Simulation summary

GGA-PBEsol predicts that WLi$_2$OF$_5$ (Cm) has a calculated E$_{gap}$ of 0.0 eV.
GGA-PBEsol gives ScSbO$_4$ (Cmmm) a ΔH$_f$ of -2.4 eV atom⁻¹.